First-principles data

When neutral Ti_Sr (site 2 of 2) in trigonal Sr3NbTi2O9 (P-3m1) (30-atom host supercell) is calculated with GAM, the DOS within ~0.4 eV of EF is 0.276 states/eV per atom.
When trigonal La2Pt3NiIn2 (P3m1) is calculated with DFT-PBEsol, the DOS within ~0.2 eV of EF is 0.503 states/eV per atom, the GH is 35.92 GPa, the aggregate Young's modulus Y (VRH) is 96.18 GPa, the single-crystal elastic constant C11 is 166.8 GPa, the single-crystal elastic constant C12 is 102.4 GPa and the single-crystal elastic constant C13 is 67.07 GPa.